Calculated properties

We ran r2SCAN on tetragonal As3 Co1 Ir4 La2 (space group P4̄m2) and found that its occupation n_5d per La atom is 2.3, its occupied La 5d band centre relative to EF is -3.15 eV, its occupation n_4f per La atom is 0.2, its occupied La 4f band centre relative to EF is -2.16 eV, its occupation n_3d per Co atom is 7.5 and its occupied Co 3d band centre relative to EF is -3.39 eV.
We ran r2SCAN on CeAg2Si2 (space group I4/mmm) and found that its occupation n_3p per Si atom is 3.1 and its occupied Si 3p band centre relative to EF is -3.31 eV.